Simulation summary

| Compound | Method | Remark | Result |
|---|---|---|---|
| loss of one H atom from adsorbed CH3C(CH2)OH to the Ir(100) surface, leaving CH3C(CH)OH* and H* | optB88-vdW//rev-vdW-DF2 | the same calculation in rev-vdW-DF2 missed its lab check | transition-state energy relative to the adsorbed reactant 0.41 eV; transition-state energy relative to the gas-phase reactant -1.38 eV |
| the reaction Al(C2H5)2(Cp)* → Al(C2H5)(Cp)* + C2H5* on Al-terminated NiAl(100) | optB88-vdW//rev-vdW-DF2 | the same calculation in rev-vdW-DF2 missed its lab check; an adsorbate's ring lies on the surface, and has nearly left its metal | transition-state energy relative to the adsorbed reactant 0.42 eV |